Simulation summary

W₄Mo₃N₇ (space group P-6m2), P-6m2 ordered phase, 14% dissimilar pairs by GGA-PBE (remark: doubtful: it includes the strain energy of another functional's geometry) → energy relative to the P-6m2 ordering with 21% unlike pairs 4.535 meV/atom